Within r2SCAN meta-GGA, Sc4AuInC2 (scandium gold indium carbide) in P-6m2, no. 187 is found to have a real relative permittivity (n² − k²) at 633 nm of 7.6 and an ε_2 at 633 nm of 15.
Mg3Pt2 in P-3m1 was studied in r2SCAN meta-GGA, where its real relative permittivity (n² − k²) at 633 nm equals -6.8 and its ε_2 at 633 nm equals 14.